Within DFT-PBEsol, FePt<sub>2</sub>Ni [Pmmm] is found to have a bulk modulus B of 240 GPa.
monoclinic Ga4TeSeS2 [Cm] was studied in MACE-MPA-0+D3(BJ) (machine-learned potential), where its bulk modulus B equals 33 GPa.
ScInN<sub>2</sub> [C2/m] was studied in PET-OMat-S+D3(BJ) (machine-learned potential), where its bulk modulus B equals 183 GPa.
Within DFT-PBEsol, RuNiSi<sub>2</sub> [Pmn2<sub>1</sub>] is found to have a bulk modulus B of 213 GPa.